Calculated properties

| formula | space group | case | method | remark | result |
|---|---|---|---|---|---|
| Ti3Ru2Au intermetallic | No. 123 | neutral antisite titanium on the gold sublattice (TiAu), 24-atom cell | optB88-vdW | - | electronic density of states near the Fermi level (within about 0.4 eV) 0.824 states/eV per atom |
| Ca4MgAg intermetallic | No. 123 | indium-for-magnesium substitution (InMg), 11.1% In | r²SCAN+D3(BJ) | - | electronic density of states near the Fermi level (within about 0.4 eV) 0.820 states/eV per atom |
| VIr6Rh intermetallic | No. 123 | tungsten-for-vanadium substitution (W(V)), 1 in 4 | r²SCAN+SOC | - | electronic density of states near the Fermi level (within about 0.4 eV) 0.874 states/eV per atom |
| copper rhodium selenide CuRh2Se4 | No. 141 | - | r2SCAN | - | electronic density of states near the Fermi level (within about 0.4 eV) 0.453 states/eV per atom |
| VCr5 | Cmmm | neutral Cr vacancy (next to 8 Cr), 24-atom cell | LAK | - | electronic density of states near the Fermi level (within about 0.4 eV) 0.682 states/eV per atom |
| Ag4GeSb3Te8 | No. 166 | - | LDA | - | electronic density of states near the Fermi level (within about 0.4 eV) 0.330 states/eV per atom; Voigt–Reuss–Hill shear modulus 26.88 GPa; Young's modulus (Voigt–Reuss–Hill average) 71.06 GPa; C11 103.5 GPa; C12 42.60 GPa; C13 55.28 GPa |
| Ti6WIr5 | Cmmm | neutral Ir vacancy (site 3 of 3), 36-atom cell | r2SCAN | - | electronic density of states near the Fermi level (within about 0.4 eV) 0.689 states/eV per atom |
| Sc3Pd2In3 intermetallic | No. 189 | lead-for-indium substitution (PbIn), 1 in 9 | HSE06 | - | electronic density of states near the Fermi level (within about 0.4 eV) 0.457 states/eV per atom |
| TaNi3 intermetallic | No. 194 | molybdenum-for-tantalum substitution (MoTa), 1 in 6 | GAM | - | electronic density of states near the Fermi level (within about 0.4 eV) 0.730 states/eV per atom |
| La2Zn4GaAl3 intermetallic | No. 115 | neutral antisite zinc on the lanthanum sublattice (ZnLa), 30-atom cell | BEEF-vdW | - | electronic density of states near the Fermi level (within about 0.4 eV) 0.354 states/eV per atom |
| HfZn3Ga3 | R-3m | - | HSE06 | - | electronic density of states near the Fermi level (within about 0.4 eV) 0.232 states/eV per atom; Voigt–Reuss–Hill shear modulus 49.94 GPa; Young's modulus (Voigt–Reuss–Hill average) 124.4 GPa; C11 183.1 GPa; C12 52.88 GPa; C13 30.27 GPa |
| MgScPtCu intermetallic | No. 216 | neutral antisite platinum on the magnesium sublattice (PtMg), 32-atom cell | TASK | - | electronic density of states near the Fermi level (within about 0.4 eV) 0.495 states/eV per atom |
| CaPd4Al6 intermetallic | No. 187 | - | BEEF-vdW | - | electronic density of states near the Fermi level (within about 0.4 eV) 0.350 states/eV per atom |
| sodium silver lead chloride Na2AgPbCl6 | No. 146 | fluorine-for-chlorine substitution (FCl) (site 2 of 2), 1 in 24 | LDA | doubtful: the cells may differ in a second way, such as a distortion that only some of them made, so their differences needn't come from the stated change | electronic density of states near the Fermi level (within about 0.4 eV) 0.270 states/eV per atom |
| lithium iridium oxide Li8IrO6 | No. 148 | - | HSE06 | - | electronic density of states near the Fermi level (within about 0.4 eV) 0.002 states/eV per atom; highest spin moment of any atom 0.626 μB |
| Ca3Ga2Ge4 | C2/m | - | HSE06 | - | electronic density of states near the Fermi level (within about 0.4 eV) 0.118 states/eV per atom |
| S4Se4TaW3 | No. 8 | - | r²SCAN+D3(BJ) | - | electronic density of states near the Fermi level (within about 0.4 eV) 0.251 states/eV per atom |
| scandium iridium oxide Sc3IrO | No. 63 | - | PBEsol | - | electronic density of states near the Fermi level (within about 0.4 eV) 0.764 states/eV per atom |
| NbSTe | No. 10 | - | rev-vdW-DF2 | - | electronic density of states near the Fermi level (within about 0.4 eV) 0.560 states/eV per atom; enthalpy of mixing ΔH_mix from the P-3m1 end members NbTe2 and NbS2 -8.864 meV atom⁻¹ |
| Mg2NiAl3 intermetallic | No. 194 | neutral nickel vacancy (VNi), 36-atom cell | HSE12 | - | electronic density of states near the Fermi level (within about 0.4 eV) 0.254 states/eV per atom |
| C2N5Nb6W | No. 1 | neutral niobium vacancy (VNb) (site 5 of 6), 28-atom cell | r2SCAN | - | electronic density of states near the Fermi level (within about 0.4 eV) 0.301 states/eV per atom |
| Pt7Cu5 intermetallic | No. 99 | - | HSE12s | - | electronic density of states near the Fermi level (within about 0.4 eV) 0.538 states/eV per atom |
| Mg3RhPd2Ga3 intermetallic | No. 189 | cadmium-for-magnesium substitution (CdMg), 1 in 9 | HSE06 | - | electronic density of states near the Fermi level (within about 0.4 eV) 0.328 states/eV per atom |
| Ti3Cu4Al intermetallic | No. 25 | zinc-for-aluminum substitution (ZnAl), 1 in 4 | PBEsol | - | electronic density of states near the Fermi level (within about 0.4 eV) 0.712 states/eV per atom |
| cubic Ti<sub>3</sub>Sn | Pm-3m, cubic | substitutional potassium impurity at the titanium site, on 1 of 24 sublattice sites | r²SCAN+SOC | - | electronic density of states near the Fermi level (within about 0.4 eV) 1.294 states/eV per atom |
| UPdIn intermetallic | No. 157 | neutral antisite indium on the palladium sublattice (InPd) (next to 6 In and 3 U), 27-atom cell | HSE03 | - | electronic density of states near the Fermi level (within about 0.4 eV) 0.558 states/eV per atom; spin polarization P close to the Fermi level 27.97 %; M_tot per cell 23.32 μB; highest spin moment of any atom 2.610 μB |
| Co2AgCu3 intermetallic | No. 156 | nickel-for-copper substitution (NiCu) (next to 3 Ag and 9 Cu), 8.33% Ni | PBEsol | - | electronic density of states near the Fermi level (within about 0.4 eV) 0.599 states/eV per atom; spin polarization P close to the Fermi level -37.45 %; M_tot per cell 13.08 μB; highest spin moment of any atom 1.695 μB |
| SrPdIn intermetallic | No. 187 | neutral strontium vacancy (VSr), 36-atom cell | BEEF-vdW | - | electronic density of states near the Fermi level (within about 0.4 eV) 0.617 states/eV per atom |
| titanium cobalt nickel silicide Ti2CoNiSi2 | No. 26 | - | r2SCAN | doubtful: the average over energy may be far from the value at the Fermi level itself, and can even change the other way | electronic density of states near the Fermi level (within about 0.4 eV) 0.672 states/eV per atom |
| P3SSe4Y8 | No. 166 | neutral selenium interstitial (Se(i)), 32-atom cell | PBEsol | - | electronic density of states near the Fermi level (within about 0.4 eV) 0.312 states/eV per atom |
| Ta2Mo13 intermetallic | No. 2 | - | r2SCAN | - | electronic density of states near the Fermi level (within about 0.4 eV) 0.518 states/eV per atom |
| Pd13Cu3 intermetallic | No. 38 | - | HSE06 | - | electronic density of states near the Fermi level (within about 0.4 eV) 0.873 states/eV per atom |